Ge<sub>2</sub>Sb<sub>2</sub>STe<sub>4</sub> in R3m, no. 160 | vdW-DF-C09 | hole effective mass m<sub>h</sub>* harmonically averaged over directions: 0.560 m_e